Computed values

At the r2SCAN molecular dynamics level, one impact of a neutral 25 eV Ar atom on silicon (100)-(2×1) with each dimer atom bonded to one chlorine, after 3.4 per nm² of the chlorine is replaced by fluorine (normal incidence, aimed 0.1 Å from the highest Si atom, on a line passing 0.58 Å from an F 1.5 Å above the top and 0.10 Å from an Si at the top, slab at 0 K) (remark: not checked against measurements; one trajectory, not a mean) shows a final kinetic energy of the scattered Ar atom of 0.93 eV, an E$_{out}$/E$_{in}$ for reflected Ar of 3.7 %, a polar emission angle of reflected argon, measured from the target normal of 21 ° and an angle between the incoming and outgoing velocity vectors of the reflected argon of 159 °.

At the r2SCAN molecular dynamics level, one impact of a neutral 25 eV Ar atom on α-cristobalite SiO$_{2}$(101) surface with 4.9 F atoms per nm² (0° incidence (along the normal), aimed 0.1 Å from the top Si atom, passing an F 1.3 Å above the top at 0.72 Å and an Si 0.1 Å below the top at 0.10 Å, slab temperature 0 K) (remark: not checked against measurements; one trajectory, not a mean) shows a final kinetic energy of the scattered Ar atom of 1.83 eV, an E$_{out}$/E$_{in}$ for reflected Ar of 7.3 %, a polar emission angle of reflected argon, measured from the target normal of 58 ° and an angle between the incoming and outgoing velocity vectors of the reflected argon of 122 °.

According to r2SCAN molecular dynamics, one impact of a neutral 15 eV Ar atom on Si0.5Ge0.5(100)-(2×1), with one Cl on each dimer atom (incident along the normal, aimed at a point 0.1 Å from the middle of the widest gap between the top atoms, on a line that passes 1.85 Å from Ge 1.2 Å below the top and 0.23 Å from Ge 2.5 Å below the top, slab at 0 K) (remark: not checked against measurements; one trajectory, not a mean) has a final kinetic energy of the scattered Ar atom of 3.22 eV, an E$_{out}$/E$_{in}$ for reflected Ar of 21.5 %, a polar emission angle of reflected argon, measured from the target normal of 6 ° and an angle between the incoming and outgoing velocity vectors of the reflected argon of 174 °.

At the r2SCAN molecular dynamics level, one impact of a neutral 35 eV Ar atom on pristine (100) facet of TiN (incident along the normal, aimed at a point 0.1 Å from the highest Ti atom, on a line that passes 0.10 Å from Ti 0.2 Å below the top and 0.10 Å from N 2.2 Å below the top, slab at 0 K) (remark: not checked against measurements; one trajectory, not a mean) shows a final kinetic energy of the scattered Ar atom of 3.54 eV, an E$_{out}$/E$_{in}$ for reflected Ar of 10.1 %, a polar emission angle of reflected argon, measured from the target normal of 8 ° and an angle between the incoming and outgoing velocity vectors of the reflected argon of 172 °.